1. CH* adlayer on hexagonal MoSi2(10-11) (Si termination), 1.07 nm² cell: optB88-vdW//rev-vdW-DF2 (remark: not checked against measurements; at best metastable in rev-vdW-DF2; lies above a mixture of thinner and denser layers in rev-vdW-DF2) average formation energy per adsorbate at a coverage of 11.2 nm⁻², relative to gas-phase CH4 and H2 1.43 eV